First-principles data

[r2SCAN+rVV10] a-SiO₂ terminated by OH at an areal density of 4.1 nm⁻², band of the Si-O stretch of O bonded to Hf and Si (mixed with the Si-O stretch of OH bonded to Si; the lower in wavenumber of 2 such; one mode per cell) at the reacting site before the step (O)2Hf(NEtMe)2* + H2O → (O)2Hf(NEtMe)(OH)* + HNEtMe (earlier: Hf(NEtMe)4 binds at O-H and loses NEtMe as HNEtMe, then the grafted group loses NEtMe as HNEtMe to another O-H), 1.5 nm² surface cell (remark: such values missed their lab check in r2SCAN+rVV10; one small patch, and a learned potential made the glass): harmonic vibrational frequency = 999 cm-1